DFT results

According to HSE06 on r²SCAN geometries, an O atom (bonded to 1 In and 2 Ga; 2.30 Å from the defect) at interstitial H (charge +1; as a hydroxyl; nearest metals Ga at 2.4 Å, Zn at 2.5 Å, Zn at 2.7 Å, Zn at 2.8 Å and Ga at 2.9 Å) in amorphous InGaZnO4 (remark: such values missed their lab check; a learned potential made the glass; includes a lasting rearrangement of the glass) has a nuclear quadrupole coupling constant C_Q of ¹⁷O of 5.31 MHz.